First-principles data

Formula & Symmetry & Theory & Computed least direct gap [eV] & Computed band gap with spin-orbit coupling [eV] \\
\hline
C$_{17}$H$_{19}$MnO$_{2}$ & P$\bar{1}$ & HSE06 & 4.09 & 4.09 \\